First-principles data

Compound & Case & Functional & Remark & Result \\
\hline
BPSG dielectric containing three boron and two phosphorus atoms per 14 silicon atoms (represented by Si$_{28}$B$_{6}$P$_{4}$O$_{75}$) & one CO2 molecule, at rest in the lowest-energy site of one cell, centered 2.71 Å from the nearest atom of the pristine glass, shortest contact C–O 2.77 Å & r2SCAN+rVV10 & the glass is a bond-switching model & molecular Bader charge -0.02 e; maximum bond length in the molecule 1.170 Å; maximum atomic displacement of the glass 0.11 Å; distortion energy of the glass matrix 0.03 eV \\
Si$_{4}$O$_{5}$N$_{2}$ glass & one CO molecule, transition state at the bottleneck of one cell, in a ring of 6 Si, 1 N and 5 O atoms, centered 1.98 Å from the nearest atom of the unperturbed glass, shortest contact C–O 2.39 Å & r2SCAN+rVV10 & a learned potential made the glass; for the intact gas, which may also react with the glass & molecular Bader charge -0.06 e; bond distance within the molecule 1.146 Å; maximum atomic displacement of the glass 0.50 Å; distortion energy of the glass matrix 0.58 eV \\
SiO$_{2}$ (amorphous, low density) & one CO2 molecule, at rest in the lowest-energy site of one cell, centered 2.85 Å from the nearest atom of the pristine glass, shortest contact C–O 2.86 Å & r2SCAN+rVV10 & the glass is a bond-switching model & molecular Bader charge -0.01 e; maximum bond length in the molecule 1.169 Å; maximum atomic displacement of the glass 0.03 Å; distortion energy of the glass matrix 0.00 eV \\
amorphous silicon oxycarbide with 9% C and no H (modelled as Si42C10O64) & one CO molecule, at one cell's lowest site, centred 3.19 Å from the nearest atom of the undisturbed glass, closest contact C to O 3.03 Å, at rest & r2SCAN+rVV10 & the glass is a bond-switching model; for the intact gas, which may also react with the glass & molecular Bader charge 0.00 e; bond distance within the molecule 1.135 Å; maximum atomic displacement of the glass 0.02 Å; distortion energy of the glass matrix 0.00 eV \\
amorphous SiC:H dielectric whose H atomic fraction is 42% (represented by Si$_{40}$C$_{44}$H$_{60}$) & one HF molecule, static, min.-energy site, 1 cell, d(center–nearest atom) = 2.23 Å in pristine glass, min. contact d(H···H) = 1.45 Å & r2SCAN+rVV10 & the glass is a bond-switching model & molecular Bader charge -0.07 e; bond distance within the molecule 0.955 Å; maximum atomic displacement of the glass 0.09 Å; distortion energy of the glass matrix 0.03 eV \\
low-k organosilicate glass (SiCOH) with a 2:3 CH3:Si ratio (Si$_{27}$C$_{18}$O$_{45}$H$_{54}$ supercell) & one NO molecule, at rest in the lowest-energy site of one cell, centered 2.6 Å from the nearest atom of the pristine glass, shortest contact O–H 2.54 Å & r2SCAN+rVV10 & the glass is a bond-switching model; the search can miss sites where the gas takes an electron or reacts & molecular Bader charge -0.03 e; on-molecule spin as a fraction of the free-molecule spin (S/S$_{free}$) 0.97; bond distance within the molecule 1.166 Å; maximum atomic displacement of the glass 0.42 Å; distortion energy of the glass matrix 0.02 eV \\
hydrogenated amorphous silicon carbon nitride (SiCN:H) with 21 at.% H (model composition Si$_{46}$N$_{32}$C$_{26}$H$_{28}$) & one CH4 molecule, static, min.-energy site, 1 cell, d(center–nearest atom) = 1.74 Å in pristine glass, min. contact d(H···H) = 2.13 Å & r2SCAN+rVV10 & the glass is a bond-switching model; bonds of the glass change; for the intact gas, which may also react with the glass; counted from a lower form of the glass & molecular Bader charge -0.02 e; maximum bond length in the molecule 1.095 Å; maximum atomic displacement of the glass 3.23 Å; distortion energy of the glass matrix 0.01 eV \\
hydrogenated amorphous silicon carbon nitride (SiCN:H) with 39 at.% H (model composition Si$_{36}$N$_{22}$C$_{28}$H$_{54}$) & one HF molecule, one cell's bottleneck site, center-to-nearest-atom distance 1.91 Å in the unperturbed glass, closest contact pair H/H at 1.88 Å, evaluated at the saddle point & r2SCAN+rVV10 & the glass is a bond-switching model; for the intact gas, which may also react with the glass & molecular Bader charge -0.02 e; bond distance within the molecule 0.937 Å; maximum atomic displacement of the glass 0.37 Å; distortion energy of the glass matrix 0.06 eV \\
organosilica glass (SiCOH) with equimolar CH3 and Si (model composition Si$_{22}$C$_{22}$O$_{33}$H$_{66}$) & one N2 molecule, at rest in the lowest-energy site of one cell, centered 2.16 Å from the nearest atom of the pristine glass, shortest contact N–H 2.58 Å & r2SCAN+rVV10 & the glass is a bond-switching model & molecular Bader charge -0.01 e; bond distance within the molecule 1.112 Å; maximum atomic displacement of the glass 0.72 Å; distortion energy of the glass matrix 0.06 eV \\
hydrogenated amorphous silicon (a-Si:H) containing 10% hydrogen (H$_{12}$Si$_{108}$ supercell) & one CH4 molecule, at one cell's bottleneck, in a ring of 11 Si atoms, centred 2.05 Å from the nearest atom of the undisturbed glass, closest contact H to Si 1.78 Å, at the transition state & r2SCAN+rVV10 & a learned potential made the glass; bonds of the glass change; a lower path may be missing & molecular Bader charge -0.24 e; maximum bond length in the molecule 1.109 Å; maximum atomic displacement of the glass 1.48 Å; distortion energy of the glass matrix 1.58 eV; strain energy not recovered on removing the gas 0.23 eV \\
organosilicate glass (SiCOH) with one methyl group to three Si (modelled as Si30C10O55H30) & one H2 molecule, at one cell's bottleneck, centred 2.11 Å from the nearest atom of the undisturbed glass, closest contact H to H 2.25 Å, at the transition state & r2SCAN+rVV10 & the glass is a bond-switching model; the top is approximate, as no saddle converged & molecular Bader charge 0.00 e; bond distance within the molecule 0.740 Å; maximum atomic displacement of the glass 0.47 Å; distortion energy of the glass matrix 0.07 eV \\
organosilicate glass (SiCOH) with 25% of its bridges as Si-CH$_{2}$-Si (Si$_{32}$C$_{16}$O$_{48}$H$_{32}$ model) & one CH4 molecule, static, min.-energy site, 1 cell, d(center–nearest atom) = 2.5 Å in pristine glass, min. contact d(H···H) = 2.32 Å & r2SCAN+rVV10 & the glass is a bond-switching model & molecular Bader charge -0.01 e; maximum bond length in the molecule 1.092 Å; maximum atomic displacement of the glass 0.08 Å; distortion energy of the glass matrix 0.00 eV \\
Nb$_{2}$O$_{5}$ glass & one H2 molecule, guest at the saddle point in one glass model's migration bottleneck, inside a ring with 6 Nb and 6 O members, centred 2.03 Å from the nearest atom before gas insertion, tightest contact H to O 2.04 Å & r2SCAN+rVV10 & a learned potential made the glass & molecular Bader charge -0.01 e; bond distance within the molecule 0.738 Å; maximum atomic displacement of the glass 0.28 Å; distortion energy of the glass matrix 0.24 eV \\
amorphous carbon hydrogenated to 36 at.% H (model composition C$_{96}$H$_{54}$) & one CH4 molecule, one cell's bottleneck site, center-to-nearest-atom distance 1.8 Å in the unperturbed glass, closest contact pair H/H at 1.66 Å, evaluated at the saddle point & r2SCAN+rVV10 & the glass is a bond-switching model; a lower path may be missing & molecular Bader charge 0.00 e; maximum bond length in the molecule 1.086 Å; maximum atomic displacement of the glass 0.43 Å; distortion energy of the glass matrix 0.53 eV \\
amorphous SiOCN with 11% H (modelled as Si40O40N18C10H14) & one N2 molecule, at one cell's bottleneck, in a ring of 10 Si, 2 C, 2 N and 6 O atoms, centred 2.19 Å from the nearest atom of the undisturbed glass, closest contact N to H 2.31 Å, at the transition state & r2SCAN+rVV10 & the glass is a bond-switching model; for the intact gas, which may also react with the glass & molecular Bader charge -0.04 e; bond distance within the molecule 1.112 Å; maximum atomic displacement of the glass 0.23 Å; distortion energy of the glass matrix 0.25 eV \\
amorphous Si$_{36}$F$_{8}$O$_{68}$ representing fluorosilicate glass (SiOF) with 7 at.% F & one HCl molecule, guest at the saddle point in one glass model's migration bottleneck, inside a ring with 8 Si and 8 O members, centred 2.35 Å from the nearest atom before gas insertion, tightest contact H to O 1.61 Å & r2SCAN+rVV10 & the glass is a bond-switching model & molecular Bader charge -0.03 e; bond distance within the molecule 1.300 Å; maximum atomic displacement of the glass 0.45 Å; distortion energy of the glass matrix 0.45 eV \\